1. Hf(NMe2)4 adsorbed on bare θ-TaN(0001), ending in Ta, non-dissociative adsorption, θ = 1.12 nm⁻²: rev-vdW-DF2 (remark: the surface is metastable, as it has a lower form; at best metastable, as a reacted form is lower in r2SCAN+rVV10) closest bonding distance of adsorbate N to surface Ta 2.34 Å
2. silyl-transfer reaction SiH$_2$Cl$_2$ + Si$_2$Cl$_6$ → SiH$_2$ClSiCl$_3$ + SiCl$_4$ in the gas phase: ωB97X-D3(BJ) Δ‡S at 298 K and 1 bar (singlet PES, referenced to separated reactants) -182.8 J/(mol K), ZPVE term in the enthalpy barrier for the singlet channel with respect to infinitely separated reactants 2.3 kJ/mol
3. adsorbed Mo monomer on Si(100)-(2×1) with one H at each end of every surface dimer: r2SCAN+rVV10 (remark: the adatom is metastable, as it's lower once it enters or rearranges the surface; it lies within the top layers, so is no ordinary adatom) nearest-neighbor Si distance at the lowest-energy site 2.41 Å, height above the topmost atom of the clean surface at the most stable adsorption site -2.56 Å, Bader partial charge at the energetically preferred site 0.25 e, absolute value of the Hirshfeld-projected spin moment on the adatom, most stable site 0.00 Bohr magnetons
4. CH2COH adsorbed on Ir(111): rev-vdW-DF2 total net Bader charge summed over the adsorbate atoms 0.02 e, ΔWF on adsorption, 1.03 nm² per adsorbate -0.55 eV, highest-frequency harmonic mode of the adsorbate 3477 1/cm
5. interstitial molecular N$_2$ in amorphous In-Ga-Zn-O with In:Ga:Zn of 1:3:2, E$_F$ = E$_{CBM}$, with respect to N$_2$(g), site bordering a void, geometry at charge 0: N$_2$ molecule, both N atoms without metal bonds: DD-PBE0 (remark: a learned potential made the glass; not checked against measurements; without dispersion; one site in one model) defect formation energy E^f[X^q] for q = 0 1.11 eV
6. uncovered W(110) substrate, one impact of a neutral 25 eV Ar atom, perpendicular incidence, nominal impact point 0.1 Å from the topmost W, incidence axis 0.10 Å from W in the top layer and 1.48 Å from W 2.1 Å below that layer, T$_s$ = 0 K, evaluated at the projectile's force maximum: PBEsol on r2SCAN geometries (remark: not checked against measurements; one trajectory, not a mean) E$_{pot}$ relative to the resting slab plus the isolated projectile 20.51 eV
7. interfacial Si in the Rh(111)/N-TiN(111) coincidence interface (N-terminated TiN), area per solute 1.00 nm², supercell with 16:13 surface cells, rotation angle 13.9°, in-plane strains in TiN of -0.4% and -0.4%: r2SCAN meta-GGA (remark: not checked against measurements; an idealized interface, with no sites tried inside the TiN; the host has moments that may be an artifact) solute segregation energy to the free Rh fracture surface relative to a substitutional site in bulk Rh (negative if bound) -0.65 eV
8. the reaction Ru(CH2C(CH)CH2)(CO)3* → Ru(CO)3* + CH2C(CH)CH2* on Ru(10-15): RPBE//rev-vdW-DF2 (remark: this method puts whole depositions too far uphill) reaction energy for separately adsorbed reactants and products -0.42 eV
9. Al/F co-substituted polar orthorhombic ZrO$_2$, Al at 12.5% of the cation sublattice and F at 6.25% of the anion sublattice, fully relaxed, one Zr$_{28}$Al$_4$O$_{60}$F$_4$ special quasirandom structure (SQS), single-domain, x_1 along the long axis and x_3 along P, with P referenced to fluorite: r2SCAN+rVV10 (remark: the polar phase is strongly distorted; a more distorted form of the stress-free polar phase is lower) clamped-ion piezoelectric stress constant e33 0.38 C/m², relaxed-ion minus clamped-ion piezoelectric constant e33 -2.86 C/m², clamped-ion elastic modulus C33 432 GPa
10. the gas-phase oxidative addition Rh(acac)(CO) + HCl → RhH(acac)Cl(CO), acac: acetylacetonate: PW6B95-D3(BJ)//ωB97X-D3(BJ) (remark: the same calculation in ωB97M-V missed its lab check on transition metals' reaction enthalpies) ΔH$_{rxn}$ at 298 K -111.5 kJ/mol
11. polar o-HfO$_2$ (010) (bulk Pmn2_1, free-standing slab, 6 cation layers), indices based on a 3.4 × 5.1 × 3.8 Å unit cell, bare surfaces: r2SCAN+rVV10 (remark: not checked against measurements) mean cation–O bond length for 2-coordinate O at the surface 1.98 Å, average Bader charge of 2-fold coordinated surface O -1.25 e, mean cation–O bond length for 4-coordinate O at the surface 2.21 Å, average Bader charge of 4-fold coordinated surface O -1.35 e
12. niobium triiodide (P6$_3$/mcm): optB88-vdW//rev-vdW-DF2 (remark: has imaginary modes; open d shells are described poorly without a U; only collinear orders in a small cell were searched) M$_{tot}$ per f.u. 0.00 Bohr magnetons, maximum local magnetic moment 1.00 Bohr magnetons
13. F substituting for Te in free-standing monolayer 2H-MoTe$_2$: HSE06 hybrid DFT (remark: a lower bound, as the guest's own compounds aren't counted; not checked against measurements) energy of formation when neutral, molybdenum-rich, taking fluorine from F$_2$ gas -1.40 eV, energy of formation when neutral, tellurium-rich, taking fluorine from F$_2$ gas -0.90 eV
14. fluorinated (111) surface of cubic bixbyite In$_2$O$_3$, 3.4 F atoms/nm², reaction In* + 3 F* + 2 HI(g) → In vacancy + InFI2(g) + 2 HF(g) at a top In atom (originally bonded to 3 O and 3 F), 1.78 nm² surface cell: RPBE//r2SCAN+rVV10 (remark: r2SCAN+rVV10 missed its lab check on which materials etch) overall reaction energy per atom removed 2.01 eV
15. HfO$_2$/SiO$_2$ on strained Si$_{0.5}$Ge$_{0.5}$(001) lattice-matched in plane to Si, mean line of the regular Si atoms inside the amorphous SiO2 on the channel's lower face in a stack: PBEsol on HSE06 geometries (remark: one small model of the interface; the alloy is an ordered stand-in; the frozen core made Si's shifts 12% too large in test molecules) σ(ΔE$_B$) over atoms for Si 2p (initial state) 0.54 eV
16. gas-phase dissociation SnMe2F → SnMe2 + F: r2SCAN-D4//ωB97X-D3(BJ) (remark: not checked against measurements) dissociation energy at 0 K 4.22 eV